Relaxed structures from a DFT study of these cases:
- a Ga dangling bond (backed by two As and one O) with Si in place of the Ga near the interface of Al2O3 on Ga-terminated GaAs(001)
- a Ga dangling bond (backed by two As and one O) near the interface of Al2O3 on Ga-terminated GaAs(001)

They can include metastable forms and reference structures, such as a clean host or a free molecule. Learned potentials proposed many of the starting structures, and made any amorphous part.

A periodic cell (Al56As48Ga55HO95Si, charge +1, net moment 1 μB), relaxed in HSE06:
256
Lattice="11.3358 0 0 0 11.3358 0 -0.0466 0.1965 31.2178" pbc="T T T"
O 1.755 4.098 0.233
Ga 8.67 8.699 0.157
Ga 2.567 8.823 0.233
Ga 8.164 2.743 0.252
Ga 5.801 5.494 0.321
Ga 0.133 11.256 0.319
Ga 5.264 0.472 0.486
Ga 2.867 2.908 0.975
As 9.813 4.291 1.387
As 1.257 7.15 1.475
As 7.067 7.265 1.481
As 4.101 10.055 1.706
As 9.896 10.056 1.744
As 1.34 1.339 1.918
As 6.965 1.463 1.874
As 4.375 4.442 1.96
Ga 8.462 5.744 2.916
Ga 11.223 2.97 2.993
Ga 2.697 5.846 3.036
Ga 5.613 8.605 2.999
Ga 11.299 8.534 3.055
Ga 8.452 0.046 3.196
Ga 5.707 2.969 3.336
Ga 2.79 11.351 3.3
As 9.852 1.564 4.51
As 1.334 4.351 4.454
As 9.852 7.125 4.45
As 4.17 7.228 4.465
As 7.003 9.958 4.533
As 4.21 1.51 4.619
As 7.142 4.439 4.575
As 1.327 9.925 4.588
Ga 11.267 0.104 5.915
Ga 2.744 2.951 5.941
Ga 5.599 5.809 5.9
Ga 11.277 5.753 5.905
Ga 8.451 8.539 5.912
Ga 5.634 0.078 5.985
Ga 8.484 2.958 5.976
Ga 2.794 8.579 5.977
As 4.197 4.37 7.33
As 9.86 10.001 7.325
As 1.347 1.504 7.364
As 7.051 1.528 7.368
As 9.893 4.356 7.386
As 1.359 7.159 7.36
As 7.019 7.177 7.374
As 4.201 10.008 7.389
Ga 2.777 0.088 8.785
Ga 8.472 0.092 8.753
Ga 5.605 2.944 8.759
Ga 11.277 2.919 8.79
Ga 2.791 5.768 8.768
Ga 8.446 5.753 8.781
Ga 5.624 8.608 8.799
Ga 11.29 8.609 8.764
As 4.207 1.51 10.185
As 9.866 1.488 10.217
As 1.372 4.343 10.167
As 7.028 4.337 10.214
As 4.189 7.198 10.208
As 9.863 7.193 10.184
As 1.369 10.007 10.231
As 7.059 10.042 10.188
Ga 5.652 0.115 11.604
Ga 2.758 2.912 11.564
Ga 8.416 2.876 11.629
Ga 5.623 5.796 11.604
Ga 11.31 5.779 11.566
Ga 8.462 8.623 11.598
Ga 11.3 0.103 11.65
Ga 2.788 8.593 11.673
As 4.163 4.346 12.939
As 9.895 4.324 12.945
As 7.006 7.267 13.029
As 4.266 10.046 13.04
As 1.389 1.538 13.062
As 7.006 1.492 13.137
As 1.364 7.128 13.076
As 9.895 9.985 13.06
Ga 8.495 5.797 14.251
Ga 2.899 0.166 14.435
Ga 5.465 2.968 14.422
Ga 11.299 3 14.442
Ga 2.809 5.668 14.453
Ga -0.007 8.594 14.496
Ga 8.458 11.333 14.498
Ga 5.592 8.63 14.56
As 6.946 4.518 15.636
As 9.881 1.519 15.805
As 9.863 7.054 15.83
As 1.593 9.974 15.788
As 4.045 7.203 15.89
As 4.126 1.643 15.998
As 1.383 4.313 15.977
As 7.089 9.972 16.089
Ga 8.227 2.92 16.901
Ga 0.233 0.208 16.991
Si 5.696 5.989 17.048
Ga 5.826 0.417 17.241
Ga 0.186 5.981 17.333
Ga 8.244 8.081 17.313
Ga 2.412 2.709 17.616
Ga 2.618 8.644 17.725
O 7.014 1.788 17.877
O 6.641 7.108 17.866
O 0.904 7.693 17.919
O 1.312 1.23 18.201
O 11.189 10.404 18.435
O 8.703 3.712 18.466
O 4.339 8.432 18.585
O 4.795 11.271 18.707
Al 11.086 8.702 18.82
O 11.26 5.082 18.925
O 9.399 8.02 18.856
O 2.913 3.882 18.979
O 2.35 9.98 19.236
Al 7.549 2.436 19.495
Al 5.734 7.635 19.592
Al 1.128 11.284 19.569
Al 10.028 3.885 19.688
Al 4.082 9.778 19.763
O 6.353 3.779 20.029
Al 5.215 0.802 20.144
Al 4.366 4.016 20.132
O 4.874 5.999 20.148
Al 1.36 4.764 20.151
O 6.926 0.78 20.317
O 9.141 2.312 20.304
O 0.36 3.173 20.347
O 1.872 6.599 20.301
O 7.291 6.909 20.344
O 6.105 9.346 20.371
Al 8.839 7.689 20.579
O 11.304 8.593 20.588
O 4.349 2.225 20.747
O 9.014 4.928 20.845
Al 7.203 5.192 20.78
O 10.895 11.275 20.777
O 1.855 0.875 21.01
Al 3.459 6.652 21.047
O 3.972 8.377 21.085
O 8.728 9.367 21.104
Al 7.335 10.511 21.195
O 4.285 11.001 21.189
O 3.049 4.644 21.293
Al 9.737 1.125 21.351
Al 0.549 7.072 21.415
O 0.266 5.298 21.636
Al 10.392 9.796 21.595
Al 0.897 2.203 21.672
Al 3.376 1.164 21.847
O 9.851 7.138 22.04
O 8.563 0.242 22.219
Al 5.028 9.264 22.261
Al 9.956 5.269 22.391
O 6.724 5.195 22.493
O 10.761 1.854 22.611
O 2.163 2.72 22.828
O 6.471 10.319 22.826
O 3.543 6.564 22.906
O 1.035 7.672 23.015
O 6.049 7.866 23.033
Al 2.97 4.454 23.054
O 6.657 2.106 23.261
O 8.999 3.854 23.293
Al 5.379 6.184 23.34
O 10.745 9.677 23.323
O 3.987 0.827 23.467
Al 7.208 3.792 23.5
O 4.62 4.381 23.626
O 3.697 9.388 23.559
Al 7.659 0.339 23.755
Al 10.63 7.619 23.832
Al 2.622 7.91 23.809
Al 9.825 2.462 23.992
O 10.614 5.822 24.014
Al 7.145 8.847 24.1
O 1.484 0.664 24.274
Al 5.333 1.601 24.287
Al 0.376 10.643 24.477
Al 3.075 10.877 24.456
Al 1.519 2.552 24.621
O 2.009 4.428 24.561
O 8.246 10.181 24.561
O 8.768 7.807 24.682
O 8.756 1.388 24.826
O 11.143 3.083 24.947
O 1.765 9.659 25.002
O 6.813 4.216 25.147
O 5.296 6.285 25.085
O 6.424 0.484 25.206
Al 5.009 4.449 25.421
Al 10.862 4.804 25.39
O 4.669 2.638 25.513
O 2.308 7.168 25.473
Al 9.475 9.377 25.512
O 11.013 8.168 25.568
O 6.109 8.95 25.62
O 10.608 10.765 25.827
O 3.987 11.381 25.928
Al 2.232 5.447 26.023
Al 1.323 8.45 26.239
O 9.385 5.132 26.319
Al 5.852 7.33 26.349
Al 7.793 1.141 26.415
O 2.015 2.284 26.371
Al 5.651 10.518 26.379
Al 8.957 7.09 26.508
Al 3.694 1.715 26.599
O 3.746 4.858 26.635
Al 7.604 4.566 26.712
O 0.612 5.225 26.729
O 7.336 6.5 26.818
O 7.916 2.773 27.023
O 8.87 8.899 27.098
O 4.606 7.234 27.583
Al 10.535 11.08 27.558
O 6.688 11.482 27.603
O 2.081 9.014 27.749
O 9.075 0.683 27.789
Al 0.852 2.291 27.779
O 6.031 4.524 27.772
O 4.824 9.835 27.847
O 0.692 0.548 28.025
O 10.665 3.157 27.984
O 9.944 6.908 27.992
Al 10.394 5.165 28.09
O 4.34 1.663 28.211
Al 4.489 5.538 28.252
Al 9.005 2.647 28.413
Al 3.736 8.535 28.39
O 11.007 9.688 28.504
O 8.602 4.507 28.711
Al 9.656 8.539 28.765
Al 4.814 11.304 28.778
Al 1.418 10.346 28.92
O 1.859 2.835 29.112
O 2.991 5.401 29.068
Al 7.687 11.451 29.212
Al 6.928 4.844 29.268
O 3.013 11.287 29.289
Al 3.128 1.712 29.53
O 0.081 5.33 29.58
O 5.654 6.001 29.724
O 8.424 9.842 29.71
Al 1.704 4.578 29.778
O 8.285 1.845 29.866
O 3.504 8.488 30.063
O 6.004 11.448 30.077
H 10.772 0.968 30.404
O 9.782 7.722 30.465
O 1.169 10.143 30.703
O 6.915 4.228 30.909
O 3.934 1.966 31.049
Ga 10.854 6.255 31.135

A periodic cell (Al56As48Ga55HO95Si), relaxed in HSE06:
256
Lattice="11.3358 0 0 0 11.3358 0 -0.0466 0.1965 31.2178" pbc="T T T"
O 1.743 4.09 0.229
Ga 8.67 8.697 0.15
Ga 2.568 8.824 0.224
Ga 8.163 2.745 0.251
Ga 5.801 5.501 0.317
Ga 0.133 11.257 0.313
Ga 5.263 0.472 0.48
Ga 2.863 2.907 0.971
As 9.814 4.293 1.381
As 1.256 7.152 1.468
As 7.068 7.268 1.48
As 4.101 10.055 1.701
As 9.895 10.056 1.738
As 1.338 1.338 1.915
As 6.962 1.463 1.87
As 4.372 4.444 1.952
Ga 8.461 5.743 2.915
Ga 11.22 2.97 2.992
Ga 2.694 5.847 3.035
Ga 5.611 8.606 2.999
Ga 11.296 8.533 3.053
Ga 8.449 0.045 3.194
Ga 5.702 2.969 3.332
Ga 2.787 11.349 3.297
As 9.85 7.125 4.447
As 9.848 1.564 4.507
As 1.331 4.352 4.45
As 4.166 7.229 4.462
As 7 9.959 4.531
As 4.205 1.51 4.615
As 7.138 4.438 4.57
As 1.323 9.925 4.585
Ga 11.262 0.103 5.916
Ga 2.739 2.95 5.942
Ga 5.595 5.808 5.9
Ga 11.272 5.752 5.908
Ga 8.446 8.537 5.914
Ga 5.628 0.078 5.987
Ga 8.478 2.956 5.978
Ga 2.788 8.579 5.981
As 4.193 4.371 7.326
As 9.854 9.999 7.321
As 1.341 1.504 7.36
As 7.045 1.527 7.368
As 9.887 4.355 7.385
As 1.352 7.159 7.359
As 7.012 7.175 7.371
As 4.194 10.008 7.388
Ga 2.769 0.09 8.792
Ga 8.464 0.087 8.756
Ga 5.598 2.944 8.765
Ga 11.271 2.916 8.795
Ga 8.436 5.75 8.788
Ga 2.788 5.768 8.771
Ga 5.614 8.604 8.804
Ga 11.281 8.606 8.77
As 4.198 1.514 10.187
As 9.857 1.483 10.212
As 1.371 4.342 10.162
As 7.018 4.335 10.218
As 4.18 7.197 10.211
As 9.851 7.192 10.184
As 1.36 10.005 10.229
As 7.05 10.037 10.185
Ga 5.64 0.109 11.608
Ga 2.755 2.921 11.579
Ga 8.408 2.867 11.635
Ga 5.611 5.794 11.62
Ga 11.304 5.776 11.565
Ga 8.44 8.612 11.611
Ga 11.289 0.098 11.656
Ga 2.777 8.596 11.685
As 9.893 4.318 12.93
As 4.151 4.353 12.959
As 6.99 7.26 13.041
As 4.258 10.043 13.042
As 1.379 1.538 13.057
As 6.993 1.483 13.133
As 1.346 7.129 13.073
As 9.878 9.981 13.058
Ga 8.464 5.75 14.251
Ga 2.887 0.165 14.435
Ga 5.49 2.988 14.44
Ga 11.279 2.99 14.442
Ga 2.808 5.708 14.477
Ga 11.308 8.591 14.503
Ga 8.44 11.323 14.507
Ga 5.546 8.601 14.591
As 6.924 4.542 15.655
As 9.862 1.514 15.809
As 9.836 7.033 15.817
As 1.586 9.966 15.78
As 4.097 7.143 15.94
As 4.121 1.645 15.992
As 1.369 4.312 15.96
As 7.078 9.948 16.085
Ga 8.189 2.931 16.886
Ga 0.225 0.202 16.976
Ga 5.816 0.4 17.232
Si 5.585 5.773 17.32
Ga 0.167 5.971 17.323
Ga 8.192 8.008 17.317
Ga 2.399 2.718 17.604
Ga 2.664 8.556 17.662
O 6.993 1.782 17.885
O 6.618 7.075 17.913
O 0.906 7.675 17.898
O 1.3 1.234 18.187
O 11.172 10.408 18.426
O 8.701 3.69 18.465
O 4.331 8.389 18.651
O 4.797 11.225 18.698
O 9.411 8.011 18.838
Al 11.1 8.7 18.794
O 11.254 5.077 18.924
O 2.859 3.885 18.992
O 2.325 9.973 19.21
Al 7.549 2.437 19.494
Al 1.128 11.283 19.546
Al 5.794 7.616 19.573
Al 10.026 3.876 19.683
Al 4.02 9.749 19.785
Al 5.215 0.782 20.115
O 6.373 3.776 20.071
Al 4.384 4.036 20.088
Al 1.379 4.75 20.129
O 6.925 0.75 20.317
O 9.133 2.305 20.313
O 0.346 3.168 20.348
O 4.931 6.054 20.272
O 1.881 6.592 20.289
O 7.345 6.909 20.362
O 6.077 9.301 20.445
Al 8.883 7.692 20.565
O 11.297 8.581 20.572
O 4.354 2.221 20.7
Al 7.216 5.201 20.797
O 10.901 11.274 20.774
O 9.031 4.915 20.857
O 1.858 0.878 20.998
Al 3.459 6.689 21.057
O 8.736 9.368 21.099
O 3.842 8.437 21.157
Al 7.333 10.499 21.205
O 4.284 11.008 21.185
O 3.071 4.645 21.276
Al 9.739 1.118 21.35
Al 0.565 7.068 21.404
O 0.291 5.294 21.642
Al 10.402 9.793 21.583
Al 0.898 2.2 21.663
Al 3.388 1.175 21.821
O 9.876 7.138 22.044
O 8.567 0.237 22.226
Al 5.022 9.271 22.245
Al 9.978 5.266 22.386
O 6.757 5.207 22.519
O 10.767 1.842 22.615
O 2.162 2.731 22.817
O 6.473 10.324 22.842
O 3.537 6.552 22.919
Al 2.979 4.47 23.032
O 1.046 7.683 23.007
O 6.038 7.871 23.032
O 6.672 2.109 23.264
O 9.018 3.853 23.309
Al 5.386 6.185 23.319
O 10.747 9.681 23.317
O 3.986 0.846 23.457
Al 7.227 3.796 23.504
O 4.629 4.376 23.613
O 3.721 9.402 23.595
Al 7.66 0.344 23.755
Al 10.645 7.621 23.819
Al 2.638 7.921 23.792
Al 9.837 2.455 23.993
O 10.627 5.826 24.017
Al 7.134 8.86 24.088
O 1.488 0.675 24.272
Al 5.335 1.613 24.275
Al 0.377 10.655 24.466
Al 3.078 10.89 24.451
Al 1.531 2.562 24.606
O 2.023 4.431 24.552
O 8.243 10.187 24.569
O 8.771 7.81 24.68
O 8.761 1.391 24.833
O 11.154 3.082 24.949
O 1.762 9.677 25.001
O 5.303 6.283 25.072
O 6.422 0.494 25.208
O 6.815 4.21 25.152
Al 5.008 4.455 25.401
Al 10.867 4.802 25.386
O 4.673 2.646 25.509
O 2.314 7.178 25.464
Al 9.479 9.377 25.5
O 11.017 8.17 25.561
O 6.111 8.953 25.62
O 10.608 10.769 25.82
O 3.987 11.391 25.928
Al 2.24 5.455 26.006
Al 1.328 8.459 26.224
O 9.39 5.128 26.321
Al 5.854 7.33 26.336
Al 7.791 1.146 26.412
O 2.021 2.292 26.366
Al 5.648 10.522 26.367
Al 8.961 7.094 26.495
Al 3.699 1.724 26.592
O 3.752 4.868 26.63
Al 7.604 4.567 26.708
O 0.621 5.226 26.723
O 7.34 6.501 26.813
O 7.918 2.776 27.03
O 8.877 8.904 27.093
Al 10.534 11.079 27.549
O 4.612 7.236 27.577
O 6.681 11.489 27.604
O 2.083 9.017 27.741
O 9.072 0.68 27.791
Al 0.856 2.293 27.766
O 6.041 4.527 27.782
O 4.826 9.839 27.841
O 0.691 0.551 28.016
O 10.67 3.158 27.981
O 9.947 6.91 27.984
Al 10.4 5.169 28.081
O 4.346 1.674 28.207
Al 4.501 5.54 28.247
Al 9.009 2.652 28.416
Al 3.74 8.54 28.38
O 11.008 9.693 28.503
O 8.615 4.511 28.721
Al 9.66 8.54 28.756
Al 4.828 11.315 28.762
Al 1.422 10.351 28.909
O 1.859 2.833 29.106
O 3.021 5.381 29.088
Al 7.692 11.454 29.207
Al 6.941 4.856 29.271
O 3.02 11.291 29.276
Al 3.132 1.714 29.522
O 0.093 5.337 29.57
O 5.674 6.022 29.722
O 8.423 9.843 29.706
Al 1.71 4.574 29.774
O 8.29 1.847 29.867
O 3.501 8.484 30.054
O 6.007 11.452 30.073
H 10.77 0.967 30.4
O 9.783 7.721 30.457
O 1.175 10.15 30.694
O 6.913 4.23 30.908
O 3.932 1.966 31.045
Ga 10.858 6.254 31.127

A periodic cell (Al56As48Ga55HO95Si, charge -1, net moment 1 μB), relaxed in HSE06:
256
Lattice="11.3358 0 0 0 11.3358 0 -0.0466 0.1965 31.2178" pbc="T T T"
Ga 8.673 8.702 0.149
O 1.711 4.065 0.247
Ga 2.578 8.832 0.223
Ga 8.168 2.755 0.252
Ga 5.811 5.508 0.309
Ga 0.142 11.262 0.31
Ga 5.269 0.478 0.484
Ga 2.862 2.904 0.977
As 9.819 4.302 1.377
As 1.263 7.16 1.462
As 7.074 7.273 1.478
As 4.107 10.06 1.702
As 9.9 10.064 1.731
As 1.341 1.334 1.922
As 6.967 1.473 1.868
As 4.373 4.453 1.937
Ga 8.467 5.751 2.911
Ga 11.225 2.978 2.983
Ga 2.699 5.855 3.023
Ga 11.302 8.541 3.043
Ga 5.619 8.612 2.996
Ga 8.456 0.055 3.185
Ga 5.703 2.98 3.321
Ga 2.794 11.351 3.3
As 1.336 4.362 4.436
As 9.856 7.136 4.436
As 4.17 7.233 4.449
As 9.852 1.574 4.495
As 7.008 9.97 4.518
As 4.211 1.521 4.604
As 7.14 4.444 4.558
As 1.327 9.927 4.579
Ga 11.265 0.111 5.904
Ga 2.744 2.962 5.929
Ga 5.595 5.811 5.889
Ga 11.279 5.763 5.895
Ga 8.455 8.552 5.901
Ga 5.637 0.089 5.974
Ga 8.481 2.963 5.967
Ga 2.795 8.582 5.97
As 1.346 1.515 7.336
As 4.193 4.377 7.318
As 1.36 7.165 7.346
As 7.016 7.186 7.339
As 9.861 10.012 7.311
As 7.05 1.536 7.356
As 9.89 4.367 7.362
As 4.202 10.016 7.364
Ga 2.776 0.1 8.763
Ga 8.469 0.099 8.751
Ga 11.276 2.929 8.771
Ga 5.603 2.951 8.758
Ga 2.786 5.772 8.77
Ga 8.44 5.771 8.758
Ga 5.622 8.608 8.777
Ga 11.295 8.62 8.759
As 4.201 1.507 10.163
As 9.865 1.51 10.187
As 1.36 4.347 10.154
As 7.021 4.369 10.182
As 4.187 7.212 10.184
As 9.86 7.199 10.153
As 1.379 10.024 10.205
As 7.06 10.023 10.157
Ga 5.641 0.083 11.577
Ga 11.302 0.122 11.625
Ga 2.755 2.915 11.554
Ga 8.417 2.916 11.598
Ga 5.614 5.816 11.603
Ga 11.287 5.784 11.562
Ga 8.466 8.616 11.595
Ga 2.796 8.612 11.669
As 4.144 4.363 12.909
As 6.993 1.511 13.018
As 1.376 1.551 13.043
As 9.866 4.357 12.954
As 1.343 7.155 13.032
As 7.017 7.262 13.02
As 9.899 10.011 13.013
As 4.283 10.021 13.051
Ga 8.443 5.787 14.329
Ga 2.894 0.164 14.415
Ga 5.486 2.972 14.358
Ga 11.291 3.034 14.44
Ga 2.783 5.698 14.426
Ga 8.443 11.407 14.394
Ga -0.021 8.612 14.472
Ga 5.691 8.656 14.614
As 6.896 4.447 15.642
As 9.887 1.528 15.757
As 4.274 6.982 15.831
As 9.82 7.139 15.821
As 1.624 9.935 15.766
As 4.095 1.687 15.926
As 1.353 4.376 15.972
As 7.194 10.085 16
Ga 0.22 0.181 16.935
Ga 8.177 2.863 16.894
Ga 5.785 0.409 17.142
Si 5.243 5.246 17.2
Ga 0.098 6.062 17.317
Ga 2.824 8.238 17.333
Ga 8.381 8.266 17.442
Ga 2.368 2.72 17.562
O 6.961 1.754 17.879
O 1.044 7.656 17.887
O 6.724 7.91 17.977
O 1.263 1.257 18.152
O 11.027 10.524 18.395
O 8.604 3.677 18.463
O 4.689 11.218 18.497
O 4.012 8.405 18.732
O 9.705 8.105 18.827
O 11.15 5.09 18.881
Al 0.139 8.864 18.891
O 2.737 3.76 19.106
Al 7.428 2.393 19.512
O 1.81 9.911 19.493
Al 6.03 7.783 19.56
Al 0.914 11.444 19.577
Al 9.878 3.875 19.694
Al 5.148 0.454 20.014
Al 1.212 4.713 20.012
Al 3.425 9.478 19.974
Al 4.348 3.67 20.092
O 6.246 3.746 20.074
O 6.844 0.633 20.313
O 9.012 2.274 20.32
O 0.215 3.137 20.3
O 5.236 6.324 20.349
O 1.944 6.413 20.349
O 7.567 6.954 20.268
Al 9.092 7.725 20.5
O 4.346 1.961 20.627
O 6.064 9.28 20.621
Al 7.019 5.337 20.739
O -0.023 8.517 20.676
O 10.825 11.293 20.803
O 8.941 4.874 20.881
O 1.762 0.963 21.003
Al 3.604 6.52 21.029
O 8.774 9.362 21.132
O 4.07 10.82 21.106
O 3.501 4.619 21.319
O 3.655 8.319 21.32
Al 7.348 10.464 21.269
Al 9.674 1.142 21.378
Al 0.621 6.99 21.455
O 0.258 5.221 21.624
Al 10.425 9.788 21.622
Al 0.846 2.299 21.685
Al 3.336 1.041 21.763
O 9.91 7.105 22.082
Al 5.016 9.208 22.23
O 8.529 0.242 22.262
Al 9.913 5.25 22.375
O 6.737 5.229 22.514
O 10.721 1.882 22.621
O 2.131 2.826 22.796
O 6.441 10.322 22.9
O 3.574 6.436 22.969
O 1.077 7.628 23.048
Al 3.099 4.467 23.052
O 6.02 7.856 23.09
O 6.666 2.107 23.276
O 8.984 3.864 23.344
O 3.979 0.826 23.408
Al 5.42 6.16 23.375
O 10.773 9.696 23.351
Al 7.187 3.81 23.494
O 3.726 9.38 23.63
O 4.714 4.3 23.711
Al 2.701 7.856 23.743
Al 7.636 0.353 23.785
Al 10.66 7.583 23.826
Al 9.814 2.48 24.021
O 10.637 5.794 24.017
Al 7.114 8.881 24.103
O 1.496 0.715 24.242
Al 5.309 1.627 24.26
Al 0.386 10.7 24.483
Al 3.081 10.879 24.453
Al 1.545 2.6 24.594
O 2.087 4.436 24.568
O 8.239 10.192 24.59
O 8.788 7.81 24.697
O 8.754 1.397 24.862
O 11.162 3.089 24.958
O 5.322 6.263 25.129
O 1.756 9.747 25.058
O 6.407 0.508 25.224
O 6.854 4.21 25.175
Al 10.888 4.805 25.396
Al 5.052 4.431 25.487
O 2.356 7.194 25.461
Al 9.5 9.382 25.484
O 4.695 2.621 25.556
O 11.037 8.159 25.569
O 6.121 8.955 25.654
O 10.606 10.788 25.829
O 3.986 11.391 25.923
Al 2.271 5.47 26.003
Al 1.355 8.47 26.206
O 9.421 5.133 26.344
Al 7.781 1.162 26.424
O 2.023 2.29 26.366
Al 5.876 7.332 26.368
Al 5.646 10.53 26.369
Al 8.989 7.113 26.499
Al 3.691 1.71 26.604
Al 7.642 4.579 26.715
O 3.756 4.866 26.683
O 0.65 5.235 26.728
O 7.372 6.514 26.843
O 7.928 2.784 27.059
O 8.908 8.922 27.097
O 4.621 7.242 27.603
Al 10.531 11.08 27.555
O 6.677 11.499 27.62
O 9.071 0.683 27.813
Al 0.865 2.295 27.762
O 6.055 4.539 27.779
O 2.086 9.01 27.753
O 4.826 9.85 27.847
O 0.693 0.554 28.02
O 10.683 3.163 27.99
O 9.968 6.92 27.995
Al 10.422 5.179 28.081
O 4.346 1.674 28.218
Al 4.512 5.547 28.273
Al 9.026 2.656 28.432
Al 3.744 8.55 28.386
O 11.015 9.707 28.524
O 8.637 4.519 28.74
Al 9.674 8.547 28.757
Al 4.844 11.323 28.767
Al 1.425 10.354 28.907
O 1.863 2.833 29.11
O 3.075 5.358 29.179
Al 7.704 11.46 29.21
Al 6.963 4.869 29.267
O 3.026 11.289 29.283
Al 3.133 1.711 29.528
O 0.117 5.348 29.57
O 5.713 6.047 29.72
O 8.426 9.846 29.712
Al 1.722 4.564 29.794
O 8.304 1.853 29.883
O 3.519 8.484 30.064
O 6.018 11.458 30.084
H 10.786 0.981 30.4
O 9.791 7.727 30.463
O 1.185 10.154 30.698
O 6.912 4.231 30.902
O 3.932 1.965 31.052
Ga 10.868 6.261 31.122
